DFT results

Within r2SCAN+SOC, BaZnCd3 in I4mm is found to have a volume of 26.6 Å³/atom.
Within DFT (LDA), RbLi2SbBr6 in R-3 (-0.8% biaxial strain in the (0001) plane) is found to have a volume of 31.0 Å³/atom.
Within DFT (r2SCAN), Zr2VC3 in I4/mmm (on the lattice of Zr2TiC3) is found to have a density of states within about 0.2 eV of the Fermi level of 0.395 states/eV per atom, a Drude plasma energy (mean over directions) of 4.173 eV, a Drude plasma energy (in the basal plane) of 4.030 eV, a Drude plasma energy (along c) of 4.444 eV, a resistivity times mean free path, ρλ (mean over directions) of 13.64 10⁻¹⁶ Ω m² and a resistivity times mean free path, ρλ (in the basal plane) of 13.90 10⁻¹⁶ Ω m².
Within AM05, W3TiSi8 in P4/mmm is found to have a density of states within about 0.4 eV of the Fermi level of 0.223 states/eV per atom.
MgIr2Al3 in P4/mmm was studied in DFT (PBEsol), where its resistivity times mean free path, ρλ (along c) equals 11.20 10⁻¹⁶ Ω m².
In experiments on unstrained Sc2Ge2O7 (C2/m), the refractive index is 1.847. Within HSE06+BSE, thortveitite-type Sc2Ge2O7 in C2/m (-3% biaxial strain in the (100) plane) is found to have a binding energy of the lowest direct exciton of 0.682 eV, an energy of the lowest bright exciton of 5.595 eV and a refractive index at 589 nm with excitons of 1.974.
MgZnSi2N4 in I-4 was studied in DFT (PBEsol), where its volume equals 10.4 Å³/atom.
Ga3AlAs3Sb in Amm2 was studied in DFT (PBEsol) (remark: without LO-TO splitting), where its highest zone-center phonon equals 335 cm-1.
As4Te3 in R-3m was studied in DFT (r2SCAN), where its density of states within about 0.2 eV of the Fermi level equals 0.068 states/eV per atom.
Al2Se2S in Cm was studied in HSE06+D3(BJ) (remark: without LO-TO splitting), where its highest zone-center phonon equals 476 cm-1.
In5P3AsSb in R3m was studied in DFT (r2SCAN), where its lattice constant a equals 4.293 Å, its lattice constant c equals 52.77 Å, its density equals 5.108 g/cm³ and its mean distance to the nearest neighbour equals 2.598 Å.
Ba3Mg3AsP2H3 in R3 was studied in DFT (r2SCAN) (remark: without LO-TO splitting), where its highest zone-center phonon equals 994 cm-1.
CrRu2 in I4/mmm was studied in DFT (r2SCAN), where its volume equals 12.9 Å³/atom.
Within PET-OMat-S (machine-learned potential), Eu2Pd4AsP3 in Amm2 is found to have a lowest optical phonon at the zone centre (negative if imaginary) of 65.70 cm⁻¹.
AgSbSn2 in P4/mmm was studied in WC, where its theoretical band gap equals 0.00 eV.
CoPt3Ni4 in P4/mmm was studied in WC, where its magnetic moment equals 0.69 μB/atom.
Within hybrid DFT (HSE06), Ni2CuGa in P4/mmm (+2.25% shear strain between [110] and [001]) is found to have a lowest optical phonon at the zone centre (negative if imaginary) of 147.2 cm⁻¹.
Within hybrid DFT (HSE06), A15 V3Pt in Pm-3n (+2.4% biaxial strain in the (001) plane, other dimensions held) (remark: without LO-TO splitting) is found to have a highest zone-center phonon of 278 cm-1.
SrPt4O8 in R-3m (on the lattice of SrNi4O8) was studied in DFT (PBEsol), where its density of states within about 0.4 eV of the Fermi level equals 0.565 states/eV per atom.
Within hybrid DFT (HSE06), Ac4N2Se2O in Cm (remark: doubtful) is found to have an electron effective mass of 0.88 m_e.
Within WC, In4S2Te3Se in P1 is found to have a theoretical band gap of 0.90 eV.
Ag2HgSnS4 in I-42m (+0.5% uniaxial strain along [001]) was studied in DFT (r2SCAN) (remark: without LO-TO splitting), where its highest zone-center phonon equals 335 cm-1.
Within DFT (r2SCAN), Li2BaCaAs2 in P-3m1 is found to have a hole mass (harmonic mean over directions) of 0.238 m_e.
Within PBEsol+DMFT, AlCo6P4 in P-6m2 is found to have a largest lasting moment of a d shell in the paramagnet of 0.139 μB, a largest instantaneous moment of a d shell of 1.361 μB and a mass enhancement of the quasiparticles of 1.323.